DFT results

Task: estimate the r2SCAN with independent particles and HSE06's gap, at 589 nm result for BiCaO6SrY in P21.
Answer: refractive-index anisotropy Δn at 589 nm (when below the direct energy gap) 0.015 and refractive index n at 589 nm (below the direct band gap) 2.03

Q: What does r2SCAN with independent particles and HSE06's gap, at 589 nm give for LaMnN3 in C2/m?
A: The refractive-index anisotropy Δn at 589 nm (when below the direct energy gap) is 1.528 and the refractive index n at 589 nm (below the direct band gap) is 3.54.

Q: What does r2SCAN with independent particles and HSE06's gap, at 589 nm give for defect chalcopyrite zinc thiogallate in I-4?
A: The refractive-index anisotropy Δn at 589 nm (when below the direct energy gap) is 0.003 and the refractive index n at 589 nm (below the direct band gap) is 2.46.

Task: estimate the r2SCAN with independent particles and HSE06's gap, at 589 nm result for B2O6Pb3 in P-1.
Answer: refractive-index anisotropy Δn at 589 nm (when below the direct energy gap) 0.224 and refractive index n at 589 nm (below the direct band gap) 2.14

Q: What does r2SCAN with independent particles and HSE06's gap, at 589 nm give for O6VY3 in Ibca?
A: The refractive-index anisotropy Δn at 589 nm (when below the direct energy gap) is 0.012 and the refractive index n at 589 nm (below the direct band gap) is 1.94.

Task: estimate the r2SCAN with independent particles and HSE06's gap, at 589 nm result for Ba2H6Mg in P-3m1.
Answer: refractive-index anisotropy Δn at 589 nm (when below the direct energy gap) 0.037 and refractive index n at 589 nm (below the direct band gap) 2.13

Q: What does an independent-particle absorption spectrum (r2SCAN, shifted to HSE06's gap) give for garnet-type La3Lu2Ga3O12?
A: The refractive-index anisotropy Δn at 589 nm (when below the direct energy gap) is 0.000, the refractive index n at 589 nm (below the direct band gap) is 1.94, the theoretical offset of the absorption edge above E_g is 0.03 eV, the double refraction for 589 nm light is 0.000 and the n(589 nm) is 1.944.

Task: estimate the r2SCAN with independent particles and G0W0's gap, at 589 nm result for Ca3MoO6 in P21/c.
Answer: refractive-index anisotropy Δn at 589 nm (when below the direct energy gap) 0.039 and refractive index n at 589 nm (below the direct band gap) 2.14

Task: estimate the r2SCAN with independent particles and HSE06's gap, at 589 nm result for Y2O2Te (yttrium oxytelluride) in I4/mmm.
Answer: refractive-index anisotropy Δn at 589 nm (when below the direct energy gap) 0.344 and refractive index n at 589 nm (below the direct band gap) 2.68

Q: What does r2SCAN with independent particles and HSE06's gap, at 589 nm give for F6O4PbZr3 in Fm-3m?
A: The refractive-index anisotropy Δn at 589 nm (when below the direct energy gap) is 0.000 and the refractive index n at 589 nm (below the direct band gap) is 1.99.

Task: estimate the r2SCAN with independent particles and HSE06's gap, at 589 nm result for AgPN2 in I-42d.
Answer: refractive-index anisotropy Δn at 589 nm (when below the direct energy gap) 0.041 and refractive index n at 589 nm (below the direct band gap) 2.30

Task: estimate the r2SCAN with independent particles and HSE06's gap, at 589 nm result for La4O12Ti3 in R-3.
Answer: refractive-index anisotropy Δn at 589 nm (when below the direct energy gap) 0.129 and refractive index n at 589 nm (below the direct band gap) 2.30

Q: What does an independent-particle absorption spectrum (r2SCAN, shifted to HSE06's gap) give for KO5Sr2Ta in I4/mcm?
A: The refractive-index anisotropy Δn at 589 nm (when below the direct energy gap) is 0.043, the refractive index n at 589 nm (below the direct band gap) is 1.87, the theoretical offset of the absorption edge above E_g is 0.13 eV, the double refraction for 589 nm light is 0.043 and the n(589 nm) is 1.869.

Q: What does r2SCAN with independent particles and HSE06's gap, at 589 nm give for AlGeO5Y in Pbam?
A: The refractive-index anisotropy Δn at 589 nm (when below the direct energy gap) is 0.023.

Q: What does r2SCAN with independent particles and HSE06's gap, at 589 nm give for ordered MgSn0.5Ge0.5P2 in I-4?
A: The refractive-index anisotropy Δn at 589 nm (when below the direct energy gap) is 0.088 and the refractive index n at 589 nm (below the direct band gap) is 3.21.

Task: estimate the an independent-particle absorption spectrum (r2SCAN, shifted to HSE06's gap) result for Ca3Ga2Ge3O12 (calcium gallium germanium garnet) in Ia-3d.
Answer: refractive-index anisotropy Δn at 589 nm (when below the direct energy gap) 0.000, refractive index n at 589 nm (below the direct band gap) 1.84, theoretical offset of the absorption edge above E_g 0.14 eV, double refraction for 589 nm light 0.000 and n(589 nm) 1.84
In experiments on Ca3Ga2Ge3O12 (Ia-3d), the refractive index is 1.846 (at 589 nm).